bare ruthenium(0001), reaction HfCl4 → HfCl3* + Cl* at a full inhibitor layer of trimethylamine (bound by NMe3 → C3H8N* + ½ H2; 3.2 per nm²), lateral cell area: 1.57 nm² by r²SCAN+rVV10 (remark: not checked against measurements; the inhibitors move aside, over an unknown barrier) -> E(adsorbed products) − E(separated reactants) -2.05 eV